{"compound": "hydroxylated (101) face of α-cristobalite SiO2 with 4.9 OH nm⁻² present as single silanols", "system": "band of the bend of OH bonded to Si (mixed with the Si-O stretch of OH bonded to Si; motion of the slab's own bonds; the lower in wavenumber of 2 such; one mode per cell) at the reacting site before the step O-SiMe3* + [AlMe2(OiPr)]2 → O-Al2Me3(OiPr)2* + SiMe4 (earlier: SiMe3(NMe2) binds at O-H and loses NMe2 as HNMe2), cell area 1.6 nm²", "method": "PBEsol", "remark": "such values missed their lab check in r2SCAN+rVV10", "ν̃_harm [1/cm]": 874}